Simulation summary

Np2Rh2In (P4/mbm), (100) facet, 11.2 Å film | PBEsol+D3(BJ)-ATM (remark: doubtful: it includes the strain energy of another functional's geometry) | surface energy 2.4 J/m²